Calculations on LiVPtZn (F-43m) with TM yield a formation energy of -0.33 eV atom⁻¹.